At the DFT-HSE06 level, Mg_In in bixbyite indium(III) oxide (in its lowest form at each charge) (remark: not checked against measurements) shows a change in formation energy at a hydrostatic volume change of -1.5% (charge -1, Fermi level at the valence band top) of -64 meV, a change in formation energy at a hydrostatic volume change of +1.5% (charge -1, Fermi level at the valence band top) of 55 meV, a change in formation energy at -2% biaxial strain in the (001) plane in the most favourable orientation (charge -1, Fermi level at the valence band top) of -129 meV, a change in formation energy at +2% biaxial strain in the (001) plane in the most favourable orientation (charge -1, Fermi level at the valence band top) of 36 meV, a change in formation energy at -1% strain under uniaxial stress along [110] in the most favourable orientation (charge -1, Fermi level at the valence band top) of -23 meV and a change in formation energy at +1% strain under uniaxial stress along [110] in the most favourable orientation (charge -1, Fermi level at the valence band top) of 7 meV.
At the DFT-HSE06 level, the N_P–v_In complex in indium(III) phosphide (in its lowest form at each charge) shows a change in formation energy at a hydrostatic volume change of -1.5% (charge -3, Fermi level at the valence band top) of -225 meV, a change in formation energy at a hydrostatic volume change of +1.5% (charge -3, Fermi level at the valence band top) of 195 meV, a change in formation energy at -2% biaxial strain in the (001) plane in the most favourable orientation (charge -3, Fermi level at the valence band top) of -533 meV, a change in formation energy at +2% biaxial strain in the (001) plane in the most favourable orientation (charge -3, Fermi level at the valence band top) of -168 meV, a change in formation energy at -1% strain under uniaxial stress along [110] in the most favourable orientation (charge -3, Fermi level at the valence band top) of -243 meV and a change in formation energy at +1% strain under uniaxial stress along [110] in the most favourable orientation (charge -3, Fermi level at the valence band top) of -58 meV.
At the DFT-HSE06 level, Li on Ga's site next to a vacancy of N in wurtzite GaN (space group P63mc) (in its lowest form at each charge) (remark: not checked against measurements) shows a change in formation energy at a hydrostatic volume change of -1.5% (charge +1, Fermi level at the valence band top) of 150 meV, a change in formation energy at a hydrostatic volume change of +1.5% (charge +1, Fermi level at the valence band top) of -160 meV, a change in formation energy at -2% biaxial strain in the (001) plane (charge +1, Fermi level at the valence band top) of 329 meV, a change in formation energy at +2% biaxial strain in the (001) plane (charge +1, Fermi level at the valence band top) of -324 meV, a change in formation energy at -1% strain under uniaxial stress along [100] in the most favourable orientation (charge +1, Fermi level at the valence band top) of 95 meV and a change in formation energy at +1% strain under uniaxial stress along [100] in the most favourable orientation (charge +1, Fermi level at the valence band top) of -50 meV.
At the DFT-HSE06 level, Mn on Si's site in diamond cubic Si (space group Fd-3m) (in its lowest form at each charge) shows a change in formation energy at a hydrostatic volume change of -1.5% (charge -1, Fermi level at the valence band top) of 52 meV, a change in formation energy at a hydrostatic volume change of +1.5% (charge -1, Fermi level at the valence band top) of -55 meV, a change in formation energy at -2% biaxial strain in the (001) plane in the most favourable orientation (charge -1, Fermi level at the valence band top) of -126 meV, a change in formation energy at +2% biaxial strain in the (001) plane in the most favourable orientation (charge -1, Fermi level at the valence band top) of -432 meV and a change in formation energy at +1% strain under uniaxial stress along [110] in the most favourable orientation (charge -1, Fermi level at the valence band top) of -101 meV.
According to DFT-HSE06, Ta on Al's site in α-Al2O3 (space group R-3c) (in its lowest form at each charge) (remark: the supercell may bias an open shell's anisotropy; not checked against measurements) has a change in formation energy at a hydrostatic volume change of -1.5% (charge +1, Fermi level at the valence band top) of 235 meV, a change in formation energy at a hydrostatic volume change of +1.5% (charge +1, Fermi level at the valence band top) of -226 meV, a change in formation energy at -2% biaxial strain in the (001) plane (charge +1, Fermi level at the valence band top) of 572 meV, a change in formation energy at +2% biaxial strain in the (001) plane (charge +1, Fermi level at the valence band top) of -342 meV, a change in formation energy at -1% strain under uniaxial stress along [100] in the most favourable orientation (charge +1, Fermi level at the valence band top) of 78 meV and a change in formation energy at +1% strain under uniaxial stress along [100] in the most favourable orientation (charge +1, Fermi level at the valence band top) of -76 meV.
At the DFT-HSE06 level, Au_Hf in HZO (space group Pc) (an ordered alloy, in its lowest form at each charge) (remark: not checked against measurements) shows a change in formation energy at a hydrostatic volume change of -1.5% (charge +1, Fermi level at the valence band top) of 60 meV, a change in formation energy at a hydrostatic volume change of +1.5% (charge +1, Fermi level at the valence band top) of -80 meV, a change in formation energy at -2% biaxial strain in the (001) plane (charge +1, Fermi level at the valence band top) of 86 meV, a change in formation energy at +2% biaxial strain in the (001) plane (charge +1, Fermi level at the valence band top) of -214 meV, a change in formation energy at -1% strain under uniaxial stress along [100] (charge +1, Fermi level at the valence band top) of 80 meV and a change in formation energy at +1% strain under uniaxial stress along [100] (charge +1, Fermi level at the valence band top) of -94 meV.
According to DFT-HSE06, the C_Si–Cu_i complex in low quartz (silicon dioxide) (in its lowest form at each charge) (remark: not checked against measurements) has a change in formation energy at a hydrostatic volume change of -1.5% (charge +1, Fermi level at the valence band top) of -88 meV, a change in formation energy at a hydrostatic volume change of +1.5% (charge +1, Fermi level at the valence band top) of 96 meV, a change in formation energy at -2% biaxial strain in the (001) plane (charge +1, Fermi level at the valence band top) of -176 meV, a change in formation energy at -1% strain under uniaxial stress along [100] in the most favourable orientation (charge +1, Fermi level at the valence band top) of -63 meV and a change in formation energy at +1% strain under uniaxial stress along [100] in the most favourable orientation (charge +1, Fermi level at the valence band top) of 30 meV.
At the DFT-HSE06 level, the B_Ge–H_i complex in zinc-blende SiGe (an ordered alloy, in its lowest form at each charge) (remark: not checked against measurements) shows a change in formation energy at a hydrostatic volume change of -1.5% (charge 0) of -83 meV, a change in formation energy at a hydrostatic volume change of +1.5% (charge 0) of 79 meV, a change in formation energy at -2% biaxial strain in the (001) plane in the most favourable orientation (charge 0) of -146 meV, a change in formation energy at +2% biaxial strain in the (001) plane in the most favourable orientation (charge 0) of 133 meV, a change in formation energy at -1% strain under uniaxial stress along [110] in the most favourable orientation (charge 0) of -55 meV and a change in formation energy at +1% strain under uniaxial stress along [110] in the most favourable orientation (charge 0) of 11 meV.
According to DFT-HSE06, the Si_Zn–v_Zn complex in zinc(II) oxide (in its lowest form at each charge) (remark: not checked against measurements) has a change in formation energy at a hydrostatic volume change of -1.5% (charge 0) of -42 meV, a change in formation energy at a hydrostatic volume change of +1.5% (charge 0) of 20 meV, a change in formation energy at -2% biaxial strain in the (001) plane (charge 0) of -36 meV, a change in formation energy at +2% biaxial strain in the (001) plane (charge 0) of -66 meV, a change in formation energy at -1% strain under uniaxial stress along [100] in the most favourable orientation (charge 0) of -16 meV and a change in formation energy at +1% strain under uniaxial stress along [100] in the most favourable orientation (charge 0) of -22 meV.
According to DFT-HSE06, H_i in m-hafnia (in its lowest form at each charge) (remark: not checked against measurements) has a change in formation energy at a hydrostatic volume change of -1.5% (charge -1, Fermi level at the valence band top) of 74 meV, a change in formation energy at a hydrostatic volume change of +1.5% (charge -1, Fermi level at the valence band top) of -50 meV, a change in formation energy at +2% biaxial strain in the (001) plane (charge -1, Fermi level at the valence band top) of -175 meV, a change in formation energy at -1% strain under uniaxial stress along [100] (charge -1, Fermi level at the valence band top) of 85 meV and a change in formation energy at +1% strain under uniaxial stress along [100] (charge -1, Fermi level at the valence band top) of -81 meV.
At the DFT-HSE06 level, the Li_Ga–Li_Ga complex in β-gallium(III) oxide (in its lowest form at each charge) (remark: the supercell may bias an open shell's anisotropy; not checked against measurements) shows a change in formation energy at a hydrostatic volume change of -1.5% (charge -1, Fermi level at the valence band top) of 106 meV, a change in formation energy at a hydrostatic volume change of +1.5% (charge -1, Fermi level at the valence band top) of -118 meV, a change in formation energy at -2% biaxial strain in the (001) plane (charge -1, Fermi level at the valence band top) of 422 meV, a change in formation energy at +2% biaxial strain in the (001) plane (charge -1, Fermi level at the valence band top) of -599 meV, a change in formation energy at -1% strain under uniaxial stress along [100] (charge -1, Fermi level at the valence band top) of 155 meV and a change in formation energy at +1% strain under uniaxial stress along [100] (charge -1, Fermi level at the valence band top) of -154 meV.
At the DFT-HSE06 level, Co_Al in aluminum nitride (in its lowest form at each charge) (remark: not checked against measurements) shows a change in formation energy at a hydrostatic volume change of -1.5% (charge +1, Fermi level at the valence band top) of 24 meV, a change in formation energy at a hydrostatic volume change of +1.5% (charge +1, Fermi level at the valence band top) of -23 meV, a change in formation energy at -2% biaxial strain in the (001) plane (charge +1, Fermi level at the valence band top) of -142 meV, a change in formation energy at +2% biaxial strain in the (001) plane (charge +1, Fermi level at the valence band top) of 126 meV, a change in formation energy at -1% strain under uniaxial stress along [100] in the most favourable orientation (charge +1, Fermi level at the valence band top) of -29 meV and a change in formation energy at +1% strain under uniaxial stress along [100] in the most favourable orientation (charge +1, Fermi level at the valence band top) of 25 meV.
At the DFT-HSE06 level, the O_N–P_Si complex in beta-silicon nitride (in its lowest form at each charge) (remark: not checked against measurements) shows a change in formation energy at a hydrostatic volume change of -1.5% (charge 0) of -3 meV, a change in formation energy at a hydrostatic volume change of +1.5% (charge 0) of -9 meV, a change in formation energy at -2% biaxial strain in the (001) plane (charge 0) of 165 meV, a change in formation energy at +2% biaxial strain in the (001) plane (charge 0) of -276 meV, a change in formation energy at -1% strain under uniaxial stress along [100] in the most favourable orientation (charge 0) of -16 meV and a change in formation energy at +1% strain under uniaxial stress along [100] in the most favourable orientation (charge 0) of -72 meV.
According to DFT-HSE06, the B_C–F_i complex in 4H-silicon carbide (in its lowest form at each charge) (remark: not checked against measurements) has a change in formation energy at a hydrostatic volume change of -1.5% (charge +1, Fermi level at the valence band top) of 297 meV, a change in formation energy at a hydrostatic volume change of +1.5% (charge +1, Fermi level at the valence band top) of -290 meV, a change in formation energy at -2% biaxial strain in the (001) plane (charge +1, Fermi level at the valence band top) of 463 meV, a change in formation energy at -1% strain under uniaxial stress along [100] in the most favourable orientation (charge +1, Fermi level at the valence band top) of 118 meV and a change in formation energy at +1% strain under uniaxial stress along [100] in the most favourable orientation (charge +1, Fermi level at the valence band top) of -78 meV.
According to DFT-HSE06, the H_i–O_i complex in germanium (in its lowest form at each charge) has a change in formation energy at a hydrostatic volume change of -1.5% (charge +1, Fermi level at the valence band top) of 133 meV, a change in formation energy at a hydrostatic volume change of +1.5% (charge +1, Fermi level at the valence band top) of -128 meV, a change in formation energy at -2% biaxial strain in the (001) plane in the most favourable orientation (charge +1, Fermi level at the valence band top) of 319 meV, a change in formation energy at +2% biaxial strain in the (001) plane in the most favourable orientation (charge +1, Fermi level at the valence band top) of -52 meV, a change in formation energy at -1% strain under uniaxial stress along [110] in the most favourable orientation (charge +1, Fermi level at the valence band top) of 77 meV and a change in formation energy at +1% strain under uniaxial stress along [110] in the most favourable orientation (charge +1, Fermi level at the valence band top) of -54 meV.
At the DFT-PBEsol level, Sn on Si's site in C54 TiSi2 (space group Fddd) (remark: not checked against measurements) shows a change in formation energy at a hydrostatic volume change of -1.5% of 144 meV, a change in formation energy at a hydrostatic volume change of +1.5% of -140 meV, a change in formation energy at -2% biaxial strain in the (001) plane of 331 meV, a change in formation energy at +2% biaxial strain in the (001) plane of -300 meV, a change in formation energy at -1% strain under uniaxial stress along [100] of 74 meV and a change in formation energy at +1% strain under uniaxial stress along [100] of -73 meV.
According to DFT-PBEsol, Fe_Sc in L12 scandium trialuminide (space group Pm-3m) (remark: not checked against measurements) has a change in formation energy at a hydrostatic volume change of -1.5% of -85 meV, a change in formation energy at a hydrostatic volume change of +1.5% of 81 meV, a change in formation energy at -2% biaxial strain in the (001) plane of -211 meV, a change in formation energy at +2% biaxial strain in the (001) plane of 137 meV, a change in formation energy at -1% strain under uniaxial stress along [100] of -40 meV and a change in formation energy at +1% strain under uniaxial stress along [100] of 30 meV.
According to DFT-HSE06, Cu on C's site in C (space group Fd-3m) (in its lowest form at each charge) has a change in formation energy at a hydrostatic volume change of -1.5% (charge -2, Fermi level at the valence band top) of 430 meV, a change in formation energy at a hydrostatic volume change of +1.5% (charge -2, Fermi level at the valence band top) of -422 meV, a change in formation energy at -2% biaxial strain in the (001) plane in the most favourable orientation (charge -2, Fermi level at the valence band top) of 616 meV, a change in formation energy at +2% biaxial strain in the (001) plane in the most favourable orientation (charge -2, Fermi level at the valence band top) of -1707 meV, a change in formation energy at -1% strain under uniaxial stress along [110] in the most favourable orientation (charge -2, Fermi level at the valence band top) of 64 meV and a change in formation energy at +1% strain under uniaxial stress along [110] in the most favourable orientation (charge -2, Fermi level at the valence band top) of -428 meV.
According to DFT-HSE06, the H_i–H_i complex in magnesia (in its lowest form at each charge) (remark: not checked against measurements) has a change in formation energy at a hydrostatic volume change of -1.5% (charge 0) of 208 meV, a change in formation energy at a hydrostatic volume change of +1.5% (charge 0) of -207 meV, a change in formation energy at +2% biaxial strain in the (001) plane in the most favourable orientation (charge 0) of -422 meV, a change in formation energy at -1% strain under uniaxial stress along [110] in the most favourable orientation (charge 0) of 62 meV and a change in formation energy at +1% strain under uniaxial stress along [110] in the most favourable orientation (charge 0) of -122 meV.
According to DFT-HSE06, the v_O–H_i complex in α-quartz germania (space group P3_121) (in its lowest form at each charge) (remark: not checked against measurements) has a change in formation energy at a hydrostatic volume change of -1.5% (charge +1, Fermi level at the valence band top) of -41 meV, a change in formation energy at a hydrostatic volume change of +1.5% (charge +1, Fermi level at the valence band top) of 41 meV, a change in formation energy at -2% biaxial strain in the (001) plane (charge +1, Fermi level at the valence band top) of -75 meV, a change in formation energy at +2% biaxial strain in the (001) plane (charge +1, Fermi level at the valence band top) of 92 meV, a change in formation energy at -1% strain under uniaxial stress along [100] in the most favourable orientation (charge +1, Fermi level at the valence band top) of -32 meV and a change in formation energy at +1% strain under uniaxial stress along [100] in the most favourable orientation (charge +1, Fermi level at the valence band top) of 0 meV.
According to DFT-PBEsol, Ge_Al in B2 nickel monoaluminide (remark: not checked against measurements) has a change in formation energy at a hydrostatic volume change of -1.5% of 9 meV, a change in formation energy at a hydrostatic volume change of +1.5% of -8 meV, a change in formation energy at -2% biaxial strain in the (001) plane of 4 meV, a change in formation energy at +2% biaxial strain in the (001) plane of -14 meV, a change in formation energy at -1% strain under uniaxial stress along [100] of 0 meV and a change in formation energy at +1% strain under uniaxial stress along [100] of -2 meV.
According to DFT-PBEsol, Al on Ta's site in rock-salt TaC (space group Fm-3m) (remark: not checked against measurements) has a change in formation energy at a hydrostatic volume change of -1.5% of -83 meV, a change in formation energy at a hydrostatic volume change of +1.5% of 74 meV, a change in formation energy at -2% biaxial strain in the (001) plane of -243 meV, a change in formation energy at +2% biaxial strain in the (001) plane of 122 meV, a change in formation energy at -1% strain under uniaxial stress along [100] of -46 meV and a change in formation energy at +1% strain under uniaxial stress along [100] of 29 meV.
According to DFT-HSE06, Cu on Si's site in Si2N2O (space group Cmc21) (in its lowest form at each charge) (remark: the supercell may bias an open shell's anisotropy; not checked against measurements) has a change in formation energy at a hydrostatic volume change of -1.5% (charge -1, Fermi level at the valence band top) of 105 meV, a change in formation energy at a hydrostatic volume change of +1.5% (charge -1, Fermi level at the valence band top) of -109 meV, a change in formation energy at -2% biaxial strain in the (001) plane (charge -1, Fermi level at the valence band top) of 237 meV, a change in formation energy at +2% biaxial strain in the (001) plane (charge -1, Fermi level at the valence band top) of -347 meV, a change in formation energy at -1% strain under uniaxial stress along [100] (charge -1, Fermi level at the valence band top) of 82 meV and a change in formation energy at +1% strain under uniaxial stress along [100] (charge -1, Fermi level at the valence band top) of -99 meV.
According to DFT-PBEsol, Sn_Cu in C16 copper dialuminide (remark: not checked against measurements) has a change in formation energy at a hydrostatic volume change of -1.5% of 200 meV, a change in formation energy at a hydrostatic volume change of +1.5% of -193 meV, a change in formation energy at -2% biaxial strain in the (001) plane of 305 meV, a change in formation energy at +2% biaxial strain in the (001) plane of -211 meV, a change in formation energy at -1% strain under uniaxial stress along [100] of 44 meV and a change in formation energy at +1% strain under uniaxial stress along [100] of -31 meV.